Calculated properties

amorphous InGaZnO4 with a low mass density of 4.75 g cm⁻³, O atom (bonded to 2 In and 1 Zn; 2.96 Å from the defect) at an O vacancy (charge +2; the missing O was bonded to 2 In and 1 Ga; nearest metals Ga at 2.0 Å, In at 2.4 Å, Zn at 2.8 Å, Ga at 2.8 Å and In at 2.8 Å)
functional: DFT-r2SCAN
remark: not checked against measurements; a learned potential made the glass; includes a lasting rearrangement of the glass; without the cell's charged background, about 0.2 eV higher per unit of positive charge; with the core hole its sign may differ
initial-state ΔBE(O 1s) vs. the O mean in the defect-free film: 0.13 eV
initial-state O 1s core-level binding energy shift relative to the same atom in the defect-free structure: 0.70 eV

amorphous In-Ga-Zn oxide (In:Ga:Zn = 2:1:1), O atom (neighbours Ga at 1.82 Å (which has 4 O), In at 2.08 Å (5 O), In at 2.23 Å (6 O); 3.39 Å from the defect) at an O vacancy (charge 0; the missing O was bonded to 3 In and 1 Zn; nearest metals Zn at 1.7 Å, In at 1.8 Å, In at 2.2 Å, In at 2.6 Å and Zn at 3.5 Å)
functional: DFT-r2SCAN
remark: not checked against measurements; a learned potential made the glass; with the core hole its sign may differ
initial-state ΔBE(O 1s) vs. the O mean in the defect-free film: 0.06 eV
initial-state O 1s core-level binding energy shift relative to the same atom in the defect-free structure: 0.19 eV